Simulation summary

We ran r²SCAN on wurtzite CdSe (P63mc) with In on 6.25% of the Cd sites (1.1×10²¹ cm⁻³) (periodic array of neutral dopants, at the undoped r2SCAN+rVV10 lattice, no spin-orbit coupling) (remark: not checked against measurements) and found that its mean energy of the In s level in the conduction band (above the valence band edge) is 2.39 eV, its bottom of the In s level in the conduction band (above the valence band edge) is 1.86 eV, its top of the In s level in the conduction band (above the valence band edge) is 2.70 eV, its filling of the In s level in the conduction band is 25 % and its share on In of the In s level in the conduction band is 36 %.